Simulation summary

compound & system & method & remark & O K-edge absorption onset at a cross section of 0.25 Mb [eV] & centre of gravity of the oxygen K-edge X-ray absorption spectrum over 528–548 eV [eV] & energy of the 1st of 3 peaks in the oxygen K-edge X-ray absorption spectrum [eV] & O K-edge photoabsorption peak location (no. 2 of 3) [eV] & O K-edge XANES peak position (peak 3 of 3) [eV] \\
\hline
amorphous InGaZnO4 cooled from the melt at 270 K/ps & O atom (neighbours In at 2.09 Å (which has 3 O), In at 2.20 Å (5 O), In at 2.30 Å (6 O); 3.23 Å from the defect) at an O vacancy (charge 0; the missing O was bonded to 3 In and 1 Ga; nearest metals In at 1.5 Å, In at 2.1 Å, In at 2.4 Å, Ga at 2.8 Å and In at 3.7 Å), broadening of 1 eV, energy axis shifted so the ZnO peak matches experiment & r²SCAN with a full core hole & such values missed their lab check; a learned potential made the glass & 530.55 & 537.90 & 533.2 & 537.9 & 541.2 \\